DFT results

| Compound | Case | Functional | Remark | Infrared intensity (per cell, field normal to the surface) [km/mol] |
|---|---|---|---|---|
| Q³ α-cristobalite SiO$_{2}$(101) surface (4.9 SiOH nm⁻²) | band of the Mg-O stretch of OH2 bonded to Mg (one mode per cell) at the reacting site before the step Mg-O-H* + Hf(NMe2)4 → Mg-O-Hf(NMe2)3* + HNMe2 (earlier: MgCp2 binds at O-H and loses Cp as CpH, then H2O replaces the grafted group's Cp with OH, releasing CpH), simulation cell of 1.6 nm² | rev-vdW-DF2 | not checked against measurements; other bonds also changed, which the equation doesn't show; less sure, as it couples to atoms that were held | 24 |